Formula; Space group; System; Method; Remark; Result; observed
Y2MgSiO6; P2_1/c; -; DFT-r2SCAN; -; mean atomic volume 10.3 Å³ per atom; -
CsBiS2; C2/c; -; r²SCAN+rVV10; -; "shear modulus 6 GPa; Young's modulus of elasticity 16 GPa"; -
MnNbBr6; P312; u: 4.5, double counting: following, kelvin: 600; PBEsol+DMFT at 600 K with U = 4.5 eV, paramagnetic; -; "band gap of the paramagnetic state from DMFT 0.0 eV; largest PM-state long-lived site magnetic moment along one axis calculated with DMFT 4.8 μB; largest DMFT instantaneous local moment m_inst along the spin quantisation axis 4.81 μB"; -
hexagonal tantalum diboride; -; -; DFT-r2SCAN; -; "mass density 12.30 g/cm³; energy above the convex hull of competing phases 64 meV atom⁻¹; atomization energy per atom 7.46 eV atom⁻¹; electronic DOS g(EF) 0.31 per eV per atom"; density = 12.6 g/cm³ (AlB2 type, X-ray), cohesive energy = 502.9 kcal/mol (derived from formation enthalpy at 298 K)
LuAgSe2; R3m; -; DFT-r2SCAN; -; magnetic moment per atom 0.00 μB per atom; -
K2NiP2; Cmcm; -; r²SCANh; -; calculated E_gap 1.49 eV; -
monoclinic silver(I,III) oxide; -; -; DFT-r2SCAN; -; "shear modulus 20 GPa; Young's modulus of elasticity 55 GPa"; -
CsNiScTe3; Cmcm; -; DFT-r2SCAN; -; "largest site-resolved magnetic moment 1.15 μB; net magnetization 0.00 T; spin polarization ratio at the Fermi energy (absolute value) 0.0 %; energy by which FM order is favored over the best competing order -29.4 meV per magnetic atom"; -
Li2UN2; P-3m1; -; DFT-r2SCAN; -; "mass density 7.92 g/cm³; energy above the convex hull of competing phases 42 meV atom⁻¹; atomization energy per atom 4.74 eV atom⁻¹; electronic DOS g(EF) 0.20 per eV per atom"; -
BaRuP; P2_13; -; r²SCAN+rVV10; -; formation energy per atom -0.73 eV atom⁻¹; -
YAgTe2; Fd-3m; -; r²SCAN+rVV10; -; formation energy per atom -1.02 eV atom⁻¹; -
AcAlCl6; P-4; -; r²SCAN+rVV10; -; formation energy per atom -2.30 eV atom⁻¹; -
Lu2BiO2F5; Imm2; -; DFT-HSE06; -; mean atomic volume 12.7 Å³ per atom; -
Ti3Ta2N6; C2/m; -; DFT-PBEsol; -; magnetic moment per atom 0.00 μB per atom; -
V5Ga2Ge; I4/mcm; no spin; DFT-PBE; -; "shear modulus 86 GPa; Young's modulus of elasticity 219 GPa"; -
CdFeIn4O8; F-43m; -; r²SCAN+U; -; mean atomic volume 13.5 Å³ per atom; -
LiNi3Fe2O8; R-3m; -; DFT-r2SCAN; -; "mass density 5.24 g/cm³; energy above the convex hull of competing phases 33 meV atom⁻¹; atomization energy per atom 4.83 eV atom⁻¹"; -
KTl2Bi; Fm-3m; -; DFT-PBE; -; "mass density 7.98 g/cm³; energy above the convex hull of competing phases -29 meV atom⁻¹; atomization energy per atom 2.06 eV atom⁻¹; electronic DOS g(EF) 0.13 per eV per atom"; -
WN; R-3m; -; DFT-PBE; -; "mass density 10.29 g/cm³; atomization energy per atom 6.83 eV atom⁻¹; electronic DOS g(EF) 0.33 per eV per atom"; WN (hexagonal, P-6m2): density = 15940 kg/m³
inverse spinel nickel aluminum oxide; Imma; -; r²SCAN+U; -; "largest site-resolved magnetic moment 1.68 μB; net magnetization 0.00 T; energy by which FM order is favored over the best competing order -7 meV per magnetic atom"; -
CsLaCuTe3; Cmcm; -; r²SCAN+rVV10; -; "mass density 5.45 g/cm³; energy above the convex hull of competing phases 96 meV atom⁻¹; atomization energy per atom 3.89 eV atom⁻¹; electronic DOS g(EF) 0.88 per eV per atom"; -
Ho5Ni3Be; Pnma; -; a learned potential, on a structure that the potential relaxed and DFT didn't; -; "MLIP-relaxed volume (no DFT relaxation) 20.58 Å³ per atom; energy of formation ΔEf from a machine-learned interatomic potential at the geometry optimized with that potential rather than DFT -0.266 eV atom⁻¹; MLIP energy above competing phases (MLIP-relaxed structure, no DFT relaxation) 66 meV atom⁻¹"; -
CsV3Sn3Sb2; P3m1; -; DFT-r2SCAN; -; mean atomic volume 28.1 Å³ per atom; -
Rb2(N3)I; P4/mbm; -; rev-vdW-DF2; -; formation energy per atom -0.66 eV atom⁻¹; -
RbKSmNbO5; P4/nmm; -; DFT-r2SCAN; 4f levels left out; calculated smallest valence-to-conduction band separation at the same k-point 4.00 eV; -
KBaFe2O6; P4/mmm; -; DFT-r2SCAN; -; formation energy per atom -1.75 eV atom⁻¹; -
LaBiIrO6; P-1; -; DFT-r2SCAN; -; formation energy per atom -1.72 eV atom⁻¹; -
Tl2CuFeCl6; P21/c; -; r²SCAN+U+rVV10; -; "mass density 5.30 g/cm³; energy above the convex hull of competing phases 20 meV atom⁻¹"; -
GePO2F5; C2; -; an optimally tuned hybrid (PBE-based); -; "SR exact-exchange weight from optimal tuning 43.0 %; mean-square spread of the Wannier orbital chosen for optimal tuning 0.54 Å²"; -
Si2O3(SO4); C2; compare: mixture; BEEF-vdW; -; "E_f (BEEF-vdW) -2.077 eV atom⁻¹; σ(ΔEf) over the BEEF-vdW ensemble 0.166 eV atom⁻¹; spread of ΔE = E − E(competing-phase mixture) 7 meV atom⁻¹; share of ensemble functionals that energetically favor it over the mixture of competing phases 94 %"; -
inverse spinel ferroferric oxide; -; -; DFT-PBE; -; "mass density 5.21 g/cm³; energy above the convex hull of competing phases -42 meV atom⁻¹; atomization energy per atom 5.15 eV atom⁻¹; electronic DOS g(EF) 0.46 per eV per atom"; density = 5180 kg/m³ (cubic, 293 K), cohesive energy = 3364 kJ/mol (standard enthalpy of atomisation at 298 K)
MgBe3V8O24; P1; -; DFT-HSE06; -; calculated E_gap 4.27 eV; -